Calculated properties

[HSE06 hybrid DFT] V2MoN3 [R32], lattice parameters set to Ta2MoN3 values: calculated bandgap = 0.00 eV
[DFT-LDA] sodium tetrathioarsenate (Na3AsS4) [I-43m]: atomic volume = 20.3 Å3/atom